CuAsSe (space group P-3m1, #164) / optB86b-vdW / formation energy -0.04 eV/atom
Al4Se3SH4 (space group P1, #1) / HSE06+D3(BJ) / formation energy -0.54 eV/atom
YSc2InN4 (space group Pmm2) / revTPSS (remark: doubtful: it includes the strain energy of another functional's geometry) / formation energy -1.36 eV/atom
K2HfNbO6 (potassium hafnium niobium oxide) (space group Fm-3m, #225) / r2SCAN / formation energy -2.75 eV/atom
MgPb3O4 (magnesium lead oxide) (space group P-43m, #215) / GAM / formation energy -1.10 eV/atom
Na2CaHfTe4 (sodium calcium hafnium telluride) (space group P2/m, #10) / revTPSS (remark: doubtful: it includes the strain energy of another functional's geometry) / formation energy -1.12 eV/atom
TaNb4N5 (tantalum niobium nitride) (space group P-6m2, #187) / r2SCAN / formation energy -1.34 eV/atom
PdNiSi2 (palladium nickel silicide) (space group P4/mmm, #123) / PBEsol (remark: doubtful: it relaxed to a cell whose proportions differ from the given one's by over 8%) / formation energy -0.35 eV/atom
CsAgSeF6 (space group P312) / PET-MAD-S 1.6+D3(BJ) (machine-learned potential) / formation energy -1.91 eV/atom
ZnThBr6 (zinc thorium bromide) (space group C2/m, #12) / r2SCAN+D3(BJ) / formation energy -1.73 eV/atom
Hg2GePbBi4 (space group I-4) / HSE06 / formation energy 0.16 eV/atom
PtPdNi2Si2 (platinum palladium nickel silicide) (space group P3m1, #156) / N12 (remark: doubtful: it relaxed to a cell whose proportions differ from the given one's by over 8%) / formation energy -0.62 eV/atom
MgAl2Se2S2 (space group P2, #3) / PBEsol / formation energy -1.06 eV/atom
Zn3CdO8 (zinc cadmium oxide) (space group R-3, #148) / r2SCAN+rVV10 / formation energy -0.87 eV/atom
CaYbCo4Ge4 (calcium ytterbium cobalt germanide) (space group Cmmm, #65) / SCAN (remark: doubtful: it includes the strain energy of another functional's geometry) / formation energy -0.54 eV/atom
InGa4As4Sb (space group Cm, #8) / PET-OMAD-S (machine-learned potential) / formation energy -0.24 eV/atom
Mg2HgN2 (magnesium mercury nitride) (space group I4/mmm, #139) / r2SCAN / formation energy -0.37 eV/atom
RuCu intermetallic (space group Pmma, #51) / mBEEF (remark: doubtful: it includes the strain energy of another functional's geometry) / formation energy 0.30 eV/atom
WTa3C4 (tungsten tantalum carbide) (space group Amm2, #38) / HSE06 / formation energy 0.02 eV/atom
Cd8S7Se (space group P3m1) / r2SCAN+rVV10 / formation energy -0.82 eV/atom
Sr2PdCuN (space group P4/mmm) / PBEsol / formation energy -0.45 eV/atom
Cs4K2Rb2Se3S (space group Fmm2) / r2SCAN / formation energy -1.25 eV/atom
Al2Co intermetallic (space group P4/mmm, #123) / SCAN+rVV10 (remark: doubtful: it includes the strain energy of another functional's geometry) / formation energy -0.42 eV/atom
AgNi2InSb (silver nickel indium antimonide) (space group P3m1, #156) / HSE06 (remark: doubtful: it includes the strain energy of another functional's geometry) / formation energy -0.17 eV/atom